LuPdZn [#189] | DFT (r2SCAN) | 3d-projected electron count per Zn site in the occupied bands 10 | centroid of the occupied Zn 3d PDOS (EF = 0) -7.38 eV